ωB97X-D3(BJ) predicts that the reactant-complex minimum on the gas-phase potential energy surface for the oxidative addition Ru(CO)4 + HBr → RuHBr(CO)4 (singlet spin state) has a distance between the Br and H atoms whose bond is broken in the reaction of 1.43 Å, a Br–H Mayer BO (bond cleaved in the reaction) of 0.95, a distance between the Ru and Br atoms that become bonded in the reaction of 2.66 Å, a Mayer bond order of the Ru–Br bond formed in the reaction of 0.43, a distance between the Ru and H atoms that become bonded in the reaction of 3.31 Å and a Mayer bond order of the Ru–H bond formed in the reaction of 0.00.